{"formula": "Pb4MgS2Se3", "sg": "Cm", "case": "Sb-for-Pb substitution (site 4 of 4), sublattice concentration 1/12", "xc": "PET-OMAD-S (machine-learned potential)", "substitution energy [eV]": 0.94}
{"formula": "Bi2PdSrO6", "sg": "R3", "case": "Cu-for-Pd substitution, sublattice concentration 1/4", "xc": "DFT-PBEsol", "net spin moment of the cell [μB]": 3, "largest spin moment on one atom [μB]": 0.846}